Calculated properties

Calculations on calcium copper germanide (CaCuGe) in No. 187 with r²SCAN yield a K_0 of 56 GPa. With the study of a defect in HSE06 (with r2SCAN's lattice and size correction), we obtain for V on Al's site in InAl2N3 in Cmc21 a donor ionisation energy E_C − E_D calculated with HSE06 of 1.14 eV and a distance of the deepest charge transition level from the closer band edge, calculated with HSE06 of 1.47 eV. With r²SCAN, we obtain for praseodymium chromium niobium oxide (Pr7CrNb8O32) in No. 5 an atomic volume of 13.3 Å³ per atom. With r²SCAN, we obtain for the (101) surface plane of intermetallic SmRhBi in No. 62 a work function of 4.29 eV. With r2SCAN+rVV10, we obtain for copper mercury selenide (CuHgSe2) in No. 122 a mass density of 7.34 g cm⁻³, a formation energy with respect to competing phases of 41 meV/atom, a cohesion energy of 2.75 eV/atom and an electronic DOS g(E_F) of 0.67 per eV per atom. Calculations on Y2SiTe in I41/amd with r²SCAN yield a formation energy of -1.25 eV/atom. Calculations on the (211) surface plane of intermetallic ZrRh in No. 221 with r²SCAN yield a work function of 3.63 eV. With r²SCAN, we obtain for the (100) surface plane of potassium trimolybdate in No. 15 a surface energy of 0.21 J m⁻². With r2SCAN+rVV10, we obtain for full-Heusler Na2TlSb a shear modulus G of 23 GPa and a modulus of elasticity of 54 GPa. Calculations on the (0001) surface plane of intermetallic Nb2Ni3Ga in No. 194 with r²SCAN (remark: on (0001), with the saddle 0.59 eV below the gas) yield a DFT-r2SCAN reaction barrier for H2S dissociation starting from the free molecule and clean surface of 0.00 eV. With r²SCAN, we obtain for vanadium dissolved at low concentration in hafnium aluminum nitride (Hf6Al2N) in No. 225 a V solution energy E_sol of 0.12 eV, a V dissolution enthalpy under solute-saturated conditions of 0.15 eV and a misfit volume of V of 0.3 Å³. With r²SCAN, we obtain for the (011) surface plane of C54 titanium disilicide a work function of 4.95 eV. Experiment gives TiSi2 (Fddd) a work function of 3.95 eV.